Computed values

1. titanium tin platinum sulfide (TiSnPtS6) [Cm], neutral interstitial titanium, 27 atoms/cell: r2SCAN computed widest gap near the Fermi level 0.826 eV, computed gap between filled and empty levels 0.197 eV
2. hexagonal GdInO3, silver-for-indium substitution, 1 of 6 replaced: HSE06 (remark: doubtful: it includes the strain energy of another functional's geometry) substitution energy 4.97 eV
3. Ag5Se [P-62m], (10-10) surface, 4.4 Å film: PBEsol mean distance to the nearest neighbour 2.772 Å, distance between the film's outermost nuclei 2.768 Å, shortest distance between two atoms 2.765 Å
4. lanthanum cobalt carbide (LaCoC2) [Cc]: MACE-MPA-0 (machine-learned potential) formation energy -0.35 eV/atom
5. copper nickel oxide (CuNiO2) [C2/m], (100) surface, film 4.8 angstroms in thickness: MACE-MPA-0 (machine-learned potential) surface energy 0.78 J/m2
6. Na2PtTe2 [Cmc21], P substituting for Te (5-fold site), 1 in 12: HSE06 computed widest gap near the Fermi level 0.734 eV, computed gap between filled and empty levels 0.734 eV, net spin moment of the cell 1 μB, largest spin moment on one atom 0.247 μB
7. cobalt gallium germanide (Co2GaGe) [Fm-3m], (110) surface, film 8.1 angstroms in thickness: PBEsol density of states within about 0.2 eV of the Fermi level 0.614 states/eV per atom, largest spin moment on one atom 0.000 μB
8. yttrium scandium nitride (YSc4N5) [C2/m], (100) surface, film 18.6 angstroms in thickness: rVV10 electron affinity 3.73 eV
9. InGa2P2Sb [Cm], (010) surface, 4.1 Å film: r2SCAN+D4+SOC computed band gap 1.91 eV
10. intermetallic MoPd5Cu2 [Fmmm]: optB86b-vdW computed band gap 0.00 eV
11. Sc2Mn2CSi2 [I4/mmm], neutral interstitial scandium, 35-atom host supercell, chemical potentials taken from the elemental phases: SevenNet-l3i5 (machine-learned potential) formation energy 2.90 eV
12. gold cobalt oxide (AuCoO2) [R-3m], neutral oxygen monovacancy, 28-atom host supercell, chemical potentials taken from the elemental phases: BLYP (remark: doubtful: it includes the strain energy of another functional's geometry) formation energy 2.36 eV